## 4H-SiC, Al-Be pair (Al$_{\mathrm{Si}}$–Be$_{\mathrm{Si}}$), 4H polytype, charge 0, spin 1/2, on the hexagonal site of Si and the quasi-cubic site of Si, about Cs symmetry, nucleus: Si with 4 C at 1.87 to 1.90 Å, 1.87 Å from the atom with the most spin, mean of 2 alike, the higher in isotropic coupling's size of 2 such
hybrid DFT (HSE06) results
remark: the ground state is unsure; may be spin-contaminated; the isotropic part lacks core polarization
eigenvalue of A(²⁹Si) closest to zero: 19.1 MHz
²⁹Si principal hyperfine coupling constant (intermediate in magnitude): 19.9 MHz
silicon-29 hyperfine interaction along the principal axis of strongest coupling: 21.0 MHz

## Si, Al-Te pair (Al$_{\mathrm{Si}}$–Te$_{\mathrm{Si}}$), charge 0, spin 1/2, about C3v symmetry, nucleus: Si with 4 Si at 2.36 Å, 4.49 Å from the atom with the most spin, mean of 3 alike
hybrid DFT (HSE06) results
remark: the cell is far too small for this state; the isotropic part lacks core polarization
eigenvalue of A(²⁹Si) closest to zero: -21.0 MHz
²⁹Si principal hyperfine coupling constant (intermediate in magnitude): -21.2 MHz
silicon-29 hyperfine interaction along the principal axis of strongest coupling: -21.3 MHz